First-principles data

Crystal	Symmetry	Case	Theory	Mean outward shift of the defect site's first shell of neighbours [Å]	Largest shift of a host atom [Å]
SnGe2Si5	R3m	neutral Sn vacancy, 32-atom cell	DFT (PBE)	-0.526	0.705
SnGe₂N₄	Imma	neutral Ge-site vacancy (VGe) (6-fold site), 28-atom cell	DFT (PBE)	0.199	0.286
Ti₃Ta₃Al₂C₄	P3̄m1	neutral C-site vacancy (VC) (site 1 of 2), 48-atom cell	DFT (PBEsol)	0.050	0.055
KNaLi₂Se₂	P4mm	neutral antisite Na on the K sublattice (NaK), 24-atom cell	DFT (PBE)	-0.044	0.080
HfZr₃O₈	I4̄2m	neutral antisite Hf on the Zr sublattice (HfZr) (site 1 of 2), 24-atom cell	DFT (PBEsol)	-0.015	0.016
c-diindium trioxide	-	neutral In-site vacancy (VIn) (site 1 of 2), 40-atom cell	DFT (PBE)	0.174	0.245
InAl2N3	Cm	neutral In vacancy (site 1 of 2), 36-atom cell	DFT (PBE)	0.071	0.110
PtPdSi₂	Pmn2₁	neutral antisite Pd on the Pt sublattice (PdPt), 32-atom cell	DFT (PBE)	-0.004	0.049
PdCo₃Si₈	Cmmm	neutral Si-site vacancy (VSi) (next to 4 Co and 6 Si), 24-atom cell	DFT-LDA	-0.008	0.149
NbMoSe₄	P6̄m2	neutral antisite Mo on the Nb sublattice (MoNb), 24-atom cell	r²SCAN+D3(BJ)	-0.039	0.082
GaAl₅P₃Sb₃	P1	neutral Al-site vacancy (VAl) (site 4 of 5), 24-atom cell	DFT-LDA	-0.318	0.561
delta-titanium(III) nitride	-	neutral Ti-site vacancy (VTi), 32-atom cell	DFT (PBEsol)	0.035	0.057